Computed values

compound	space group	theory	density of states within about 0.4 eV of the Fermi level [states/eV per atom]
A15 AlMo₃	Pm3̄n	MS2	0.452